crystal  symmetry  case  theory  work function φ [eV]
(110) tetragonal WTiN surface  I4₁md, No. 109  8.9 Å film  v2-sregTM  3.7
(110) tetragonal Ni₂Ta₃ surface  I4/mmm, No. 139  4.5 Å film  HSEsol  4.6
(001) orthorhombic CoMnGe surface  -  7.0 Å film  PBEsol  4.6
(101̄0) hexagonal V₂Ti surface  P6₃/mmc, No. 194  4.3 Å film  HSE06  4.0